Formula & Space group & System & Theory & Remark & Result & experimental value \\
\hline
Sc$_2$ZnGeN$_4$ & I-4 & +2.4% equibiaxial strain in (110), other strain components zero & r2SCAN+D3(BJ)-ATM & - & one-third of the trace of the high-frequency dielectric tensor 6.135; zero-frequency electronic refractive index (directional average) 2.477 & - \\
Ba$_2$Ag$_5$YSe$_5$S & Cm & - & GGA-PBEsol & doubtful & one-third of the trace of the high-frequency dielectric tensor 8.683; zero-frequency electronic refractive index (directional average) 2.947 & - \\
CsKTeBr$_4$I$_2$ & I-4m2 & - & GGA-PBEsol & - & one-third of the trace of the high-frequency dielectric tensor 4.829; zero-frequency electronic refractive index (directional average) 2.197 & - \\
Ba2Sr2CaO5 & Cm & - & r2SCAN meta-GGA & - & one-third of the trace of the high-frequency dielectric tensor 3.715; zero-frequency electronic refractive index (directional average) 1.927 & - \\
ordered Rb$_{0.5}$Na$_{0.5}$GeH$_3$ & Pm & - & r2SCAN+D3(BJ) & - & one-third of the trace of the high-frequency dielectric tensor 3.356; zero-frequency electronic refractive index (directional average) 1.832 & - \\
ordered GaP$_{0.75}$As$_{0.25}$ & P3m1 & - & GGA-PBEsol & doubtful & one-third of the trace of the high-frequency dielectric tensor 10.94; zero-frequency electronic refractive index (directional average) 3.308 & - \\
InGa4P5 & R3m & -1% uniaxial strain along [0001] & GGA-PBEsol & doubtful & one-third of the trace of the high-frequency dielectric tensor 10.83; zero-frequency electronic refractive index (directional average) 3.291 & - \\
SiSe$_2$ & P6$_3$22 & - & r2SCAN+D3(BJ)-ATM & doubtful & one-third of the trace of the high-frequency dielectric tensor 6.555; zero-frequency electronic refractive index (directional average) 2.560 & - \\
SnSi2Ge3 & Cm & - & r2SCAN meta-GGA & doubtful & one-third of the trace of the high-frequency dielectric tensor 15.28; zero-frequency electronic refractive index (directional average) 3.909 & - \\
AgAuSnO$_2$ (silver gold tin oxide) & C2/c & - & r2SCAN meta-GGA & doubtful & one-third of the trace of the high-frequency dielectric tensor 8.213; zero-frequency electronic refractive index (directional average) 2.866 & - \\
Sr$_3$As$_2$ (strontium arsenide) & P-3m1 & - & r2SCAN meta-GGA & doubtful: it relaxed to a cell whose proportions differ from the given one's by over 8% & one-third of the trace of the high-frequency dielectric tensor 6.786; zero-frequency electronic refractive index (directional average) 2.605 & - \\
CaMgAsBr & P4/nmm & - & DFT-LDA & - & one-third of the trace of the high-frequency dielectric tensor 8.338; zero-frequency electronic refractive index (directional average) 2.888; optical anisotropy Δn (n$_e$ − n$_o$) -0.396 & - \\
LaOBr & P4/nmm & - & DFT-LDA & - & one-third of the trace of the high-frequency dielectric tensor 4.734; zero-frequency electronic refractive index (directional average) 2.176; optical anisotropy Δn (n$_e$ − n$_o$) -0.072 & LaOBr (tetragonal, P4/nmm): refractive index 2 (Tb- or Tm-doped phosphor) \\
Cd2GeSiN4 & I-4 & - & PBEsol+U & - & one-third of the trace of the high-frequency dielectric tensor 6.219; zero-frequency electronic refractive index (directional average) 2.494; optical anisotropy Δn (n$_e$ − n$_o$) -0.052 & - \\
Sr$_4$PbS$_5$ (strontium lead sulfide) & I4/m & - & r2SCAN meta-GGA & - & one-third of the trace of the high-frequency dielectric tensor 5.353; zero-frequency electronic refractive index (directional average) 2.314; optical anisotropy Δn (n$_e$ − n$_o$) 0.180 & - \\
ZnInPS & R3m & - & GGA-PBEsol & doubtful & one-third of the trace of the high-frequency dielectric tensor 8.501; average κ$_L$ at 300 K 16.48 W/m·K; 300 K lattice thermal conductivity (LTC) transverse to the c axis 15.30 W/m·K; c-axis component of the lattice thermal conductivity tensor at 300 K 18.84 W/m·K; directionally averaged lattice thermal conductivity at 300 K without isotope scattering 16.75 W/m·K; zero-frequency electronic refractive index (directional average) 2.916 & - \\
CdZn3Te4 & P-4m2 & +0.8% biaxial strain in the (001) plane & r2SCAN+D3(BJ) & - & one-third of the trace of the high-frequency dielectric tensor 7.807; zero-frequency electronic refractive index (directional average) 2.794 & - \\
LaYMo$_2$N$_6$ (lanthanum yttrium molybdenum nitride) & Amm2 & (010) in-plane biaxial strain of -0.75% & r2SCAN meta-GGA & doubtful & one-third of the trace of the high-frequency dielectric tensor 8.608; zero-frequency electronic refractive index (directional average) 2.934 & - \\
CsAgC$_2$ (cesium silver carbide) & C2/m & - & GGA-PBEsol & doubtful: it relaxed to a cell whose proportions differ from the given one's by over 8% & one-third of the trace of the high-frequency dielectric tensor 3.333; zero-frequency electronic refractive index (directional average) 1.826 & - \\
CaGa2SiPN3 & Cm & - & r2SCAN+D4 & - & one-third of the trace of the high-frequency dielectric tensor 6.670; zero-frequency electronic refractive index (directional average) 2.583 & - \\
ordered Al$_{0.25}$In$_{0.75}$P & P-43m & uniaxial strain ∥ [111]: -3%, transverse dimensions constant & GGA-PBEsol & doubtful & one-third of the trace of the high-frequency dielectric tensor 10.11; zero-frequency electronic refractive index (directional average) 3.179 & - \\
Na$_2$TeBr$_3$Cl$_3$ & Cm & - & r2SCAN meta-GGA & - & one-third of the trace of the high-frequency dielectric tensor 3.485; zero-frequency electronic refractive index (directional average) 1.867 & - \\
KSnSe$_3$ (potassium tin selenide) & P-1 & - & GGA-PBEsol & doubtful & one-third of the trace of the high-frequency dielectric tensor 7.167; zero-frequency electronic refractive index (directional average) 2.677 & - \\
Ca$_3$Al$_2$Te$_6$ (calcium aluminum telluride) & R3 & (0001) in-plane biaxial strain of -2% & r2SCAN meta-GGA & doubtful: it relaxed to a cell whose proportions differ from the given one's by over 8% & one-third of the trace of the high-frequency dielectric tensor 5.197; zero-frequency electronic refractive index (directional average) 2.280 & - \\
MgZn2F6 & P-31m & - & PBEsol+U & - & one-third of the trace of the high-frequency dielectric tensor 2.323; zero-frequency electronic refractive index (directional average) 1.524; optical anisotropy Δn (n$_e$ − n$_o$) -0.043 & - \\
rock-salt PbTe & Fm-3m & +2.25% uniaxial strain along [110], other dimensions held & GGA-PBEsol & doubtful & one-third of the trace of the high-frequency dielectric tensor 29.22; zero-frequency electronic refractive index (directional average) 5.405 & unstrained PbTe (Fm-3m): electronic permittivity 33 (approximate value); unstrained PbTe (rock salt, Fm-3m): refractive index 5.7 (300 K) \\
Ba$_2$PbSrO$_4$ (barium lead strontium oxide) & P4/mmm & - & GGA-PBEsol & - & one-third of the trace of the high-frequency dielectric tensor 6.155; zero-frequency electronic refractive index (directional average) 2.481 & - \\
Mg2TiO4 & C2/m & - & N12 & - & one-third of the trace of the high-frequency dielectric tensor 4.100; zero-frequency electronic refractive index (directional average) 2.025 & Mg2TiO4 (cubic, Fd-3m): refractive index 1.959 (at 589 nm) \\
SrBiSbSnO$_6$ & R3 & - & r2SCAN meta-GGA & - & one-third of the trace of the high-frequency dielectric tensor 4.298; zero-frequency electronic refractive index (directional average) 2.073; optical anisotropy Δn (n$_e$ − n$_o$) -0.052 & - \\
NaInSe2 & P-3m1 & - & GGA-PBEsol & doubtful & one-third of the trace of the high-frequency dielectric tensor 7.702; zero-frequency electronic refractive index (directional average) 2.775 & - \\
CsK3GaI5 & P1 & - & GGA-PBEsol & - & one-third of the trace of the high-frequency dielectric tensor 3.475; zero-frequency electronic refractive index (directional average) 1.864 & - \\
Sr$_2$NaO$_2$Br & R-3m & - & r2SCAN+D4 & - & one-third of the trace of the high-frequency dielectric tensor 3.129; zero-frequency electronic refractive index (directional average) 1.769; optical anisotropy Δn (n$_e$ − n$_o$) -0.068 & - \\